Simulation summary

InGa3O6 (space group Pc); SevenNet-0 (machine-learned potential); mixing energy relative to In2O3 and Ga2O3 in the Pbcn structure 18.18 meV/atom
triclinic ordered In1.25Ga0.75O3 (space group P1); SevenNet-0 (machine-learned potential); mixing energy relative to In2O3 and Ga2O3 in the Pbcn structure 18.96 meV/atom